Simulation summary

Within B2GP-PLYP-D3(BJ)//ωB97X-D3(BJ), the gas-phase dissociation IrCp(NMe3) → Ir(NMe3) + Cp (remark: not checked against measurements; spin-contaminated) is found to have a BDE(0 K) of 3.64 eV.